First-principles data

| Crystal | Space group | Case | Functional | Frequency below which heat is carried in 100 nm grains (50%) [cm-1] | Frequency below which heat is carried in 100 nm grains (90%) [cm-1] |
|---|---|---|---|---|---|
| FeO | C2/c | temperature: 300 K | r2SCAN+U | 127 | 254 |
| Sc4Se5S | C2/m | temperature: 600 K | r2SCAN | 58 | 155 |